Tl2Ba3PuO9 [P-3m1] by DFT (r2SCAN) -> formation energy per atom -2.26 eV per atom
hexagonal FeScO3 by r2SCAN+U -> formation energy per atom -2.80 eV per atom
ScCo6Al5 [Cmmm] by DFT (r2SCAN) -> formation energy per atom -0.48 eV per atom
ordered Hf0.5ZrTi0.5Cu [P4mm] by DFT (r2SCAN) -> formation energy per atom -0.12 eV per atom
Rb2ZrMo3O12 [C2/c] by DFT (r2SCAN) -> formation energy per atom -2.46 eV per atom
K4U3NpO12 [Im-3m] by r2SCAN+U -> formation energy per atom -3.11 eV per atom
BaNi2Si2 [Cmcm] by DFT (r2SCAN) -> formation energy per atom -0.59 eV per atom
Ba3Zn3(TeO6)(PO4)2 [P321] by DFT (r2SCAN) -> formation energy per atom -2.43 eV per atom
TlCo2O4 [P2/m] by r2SCAN+U -> formation energy per atom -0.99 eV per atom
La4IrPd2 [C2/m] by DFT (r2SCAN) -> formation energy per atom -0.72 eV per atom
BaFePuO6 [P-31c] by r2SCAN+U -> formation energy per atom -2.36 eV per atom
W2IrPt [Pmmm] by DFT (r2SCAN) -> formation energy per atom -0.24 eV per atom
RbLiPuCl6 [P-31c] by r2SCAN+rVV10 -> formation energy per atom -2.19 eV per atom
Y3Mg7Ru [P63/mmc] by DFT (r2SCAN) -> formation energy per atom -0.16 eV per atom
Li3Ca3Bi2Sb [P-62m] by r2SCAN+rVV10 -> formation energy per atom -1.00 eV per atom
ScZrPd [P4mm] by DFT (r2SCAN) -> formation energy per atom -0.55 eV per atom
MnInO3 [P-1] by r2SCAN+U -> formation energy per atom -1.92 eV per atom
Rb4SiS4 [P42/nmc] by r2SCAN+rVV10 -> formation energy per atom -1.36 eV per atom
YCuAuGe2 [I-4m2] by DFT (r2SCAN) -> formation energy per atom -0.52 eV per atom
Fe3Rh4 [I4/mmm] by DFT (r2SCAN) -> formation energy per atom -0.10 eV per atom
AcFeCoB2 [I-4m2] by DFT (r2SCAN) -> formation energy per atom -0.25 eV per atom
SrTiF6 [Fm-3m] by DFT (r2SCAN) -> formation energy per atom -3.91 eV per atom
MgCd2O3 [P-3m1] by DFT (r2SCAN) -> formation energy per atom -1.78 eV per atom
CaBi [C2/m] by r2SCAN+rVV10 -> formation energy per atom -0.88 eV per atom
EuSnI4 [C2/m] by r2SCAN+rVV10 -> formation energy per atom -1.18 eV per atom
CaPt2Al [P63/mmc] by DFT (r2SCAN) -> formation energy per atom -1.00 eV per atom
CeIrH3 [Cmcm] by DFT (r2SCAN) -> formation energy per atom -0.63 eV per atom
LaAg2Sb2 [Cmcm] by r2SCAN+rVV10 -> formation energy per atom -0.65 eV per atom
LaMnC [P-1] by DFT (r2SCAN) -> formation energy per atom -0.15 eV per atom
Ba2Cu3AmO6 [P4/mmm] by DFT (r2SCAN) -> formation energy per atom -2.02 eV per atom
Rb5CuCl6 [C2/m] by r2SCAN+rVV10 -> formation energy per atom -1.93 eV per atom
PSeBr [P21/c] by r2SCAN+rVV10 -> formation energy per atom -0.20 eV per atom